Simulation summary

According to r2SCAN ΔSCF on r2SCAN+rVV10 geometries, an O atom (bonded to H and C, and to Ge of the surface) of intact adsorbed MeOH on Ge(100)-p(2×2) (clean, buckled dimers) (coverage 0.78 per nm²) (remark: less sure, as electrons probably drifted into a level that the hole pulls down) has an EB(O 1s) (adsorbate-free surface E_vac = 0, calibrated to one experimental line) of 538.96 eV. At the transition-state theory on r2SCAN+rVV10 level, the reaction C4H9S* + H2O → BuSH + OH* at a full inhibitor layer of butanethiol (bound by BuSH → C4H9S* + ½ H2; 6.1 per nm²) on clean (111) surface of copper (1.48 nm² cell, gas at 10 Pa) (remark: this method missed its lab check on layers' densities and losses; a higher saddle may lie on the way) shows a log10 of the backward rate constant (s⁻¹) at 250 °C of 12.6 and a log10 of the fraction of impinging molecules that react at 250 °C of -13.7. According to PBEsol, La-doped wurtzite AlN with La on 16.7% of cation sites ((0001) film at +3% biaxial strain, one quasi-random Al40La8N48 cell) (remark: not checked against measurements) has a static k value perpendicular to the c-axis at fixed strain of 12.58 and a static k value along c at fixed strain of 14.74. At the r²SCAN level, Hf0.5Zr0.5O2 (polar orthorhombic Pca2₁) doped with Gd on 6.25% of the cation sublattice and charge-balanced by vacancies on 1.56% of O sites ((111) film at -1% biaxial strain, one quasi-random Hf15Zr15Gd2O63 cell, single domain, axis 1 the long one and 3 along the polarization as counted from fluorite) (remark: not checked against measurements) shows a d33,eff of a clamped film along the film normal of -3.16 pm/V. According to ωB97X-D3(BJ), gaseous RuH(CH3)(CO)2 has a magnitude of the dipole moment of 2.28 D. At the ωB97M(2)//PBE0-D3(BJ) level, the gas-phase reaction Hf(CH2SiMe3)(NMe2)3 → Hf(NMe2)3 + CH2SiMe3 (remark: not checked against measurements) shows a bond dissociation enthalpy (BDE) at 298 K of 353.6 kJ/mol. According to B3LYP-D4/C-PCM, aqueous Ge(OH)F2-OGe(OH)3 (before any attack on the bond shown by the dash) has a Ge–O_LG distance (LG: leaving group) of 1.744 Å. At the ωB97X-D3(BJ) level, gaseous SnF2I (name: difluoroiodotin) shows a Hirshfeld charge q(Sn) of 0.60 e, a Hirshfeld atomic charge of each F of -0.29 e, a Hirshfeld charge q(I) of -0.03 e, a Hirshfeld atomic spin population of tin of 0.56, a per-atom F Hirshfeld spin population of 0.08 and a Hirshfeld atomic spin population of iodine of 0.28. According to ωB97M-V//ωB97X-D3(BJ), gaseous InMe2(CH2tBu) (name: dimethyl(neopentyl)indium) has an energy of the relaxed cation relative to the cation at the neutral geometry of -1.01 eV. At the LAK on r2SCAN geometries level, β-Ga2O3 (C2/m) with Mo on 8.33% of the Ga sites (3.2×10²¹ cm⁻³) (periodic array of neutral dopants, site beside 6 O, at the undoped r2SCAN lattice, no spin-orbit coupling) (remark: not checked against measurements) shows a calculated undoped host band gap of 3.246 eV. According to HSE06, a Si dangling bond (backed by two Si and one O) near the interface of HfSiO4 on Si(001) (0.7 Å into the Si from interface 1, the upper (001) face of Si against HfSiO4, total charge 0, reaction: Si• + H2 → Si-H + H) (remark: one path at one site in one model; the released atom ends up bonded, not free; this method missed its lab check) has a ΔEIS vs. DB⁰ + H2(g) of 0.20 eV, an energy at the top of the minimum-energy path relative to the unreacted neutral dangling bond and isolated H2 of 0.87 eV and a ΔE_rxn (separated reactants → separated products) of 0.99 eV. At the r²SCAN level, a Zn atom (bonded to 5 O; 3.77 Å from the defect) at an O vacancy (charge 0; the missing O was bonded to 2 In and 2 Zn; nearest metals Zn at 1.6 Å, Zn at 1.8 Å, In at 1.9 Å, In at 2.8 Å and Zn at 2.9 Å) in amorphous In-Zn-O with In:Zn = 1:3 (remark: not checked against measurements; a learned potential made the glass; with the core hole its sign may differ) shows an initial-state contribution to the Zn 1s binding energy shift from the average over Zn atoms in the defect-free film of 0.04 eV and an initial-state Zn 1s core-level binding energy shift relative to the same atom in the defect-free structure of 0.01 eV. According to r²SCAN, a Ga atom (neighbours O at 1.80, 1.85, 1.85 and 1.88 Å; nearest metal In at 3.03 Å; 2.51 Å from the defect) at interstitial H (charge 0; as H on metal; nearest metals Zn at 1.6 Å, Ga at 2.5 Å, Zn at 2.8 Å, Ga at 3.0 Å and In at 3.2 Å) in amorphous In-Ga-Zn oxide (In:Ga:Zn = 1:3:2) (remark: a learned potential made the glass; the structure isn't a minimum in HSE06; this method's Ga and In couplings were 30 to 70% too small in two measured radicals; the isotropic part lacks core polarization; this form is never the stable one in HSE06) has a Ga-69 isotropic HFCC of -20.2 MHz, a principal ⁶⁹Ga hyperfine coupling constant of smallest magnitude of -19.6 MHz, an intermediate-magnitude principal value of the ⁶⁹Ga hyperfine tensor of -20.4 MHz and a largest-magnitude principal component of the gallium-69 hyperfine interaction of -20.6 MHz. At the ωB97M-V//ωB97X-D3(BJ) level, the gas-phase dissociation ZnCl2(OMe2)⁻ (in loosely held pieces) → ZnCl(OMe2) + Cl⁻ (remark: not checked against measurements) shows a 0 K dissociation energy of 1.72 eV. According to r2SCAN+rVV10, an S atom (bonded to H and C, and to 2 Rh of the surface) of intact adsorbed BuSH on bare Rh(111) (coverage 1.01 per nm²) (remark: at best metastable, as a reacted form is lower) has a bond length d(S-H) of 1.36 Å, a bond length d(S-C) of 1.86 Å, a minimum adsorbate–substrate bond length d(S–Rh) of 2.24 Å, a longest S–Rh(surf) bond length of 2.25 Å and a Δz above the uppermost heavy atom of the adsorbate-free surface of 1.9 Å. At the optB88-vdW//rev-vdW-DF2 level, the reaction Ti(CH3)(Cp)* → Ti(CH3)* + (Cp)* on Si-terminated C49-TiSi2(021) (axes a < c < b) (remark: this method puts whole depositions too far uphill) shows an energy of reaction with all species adsorbed separately of 1.06 eV.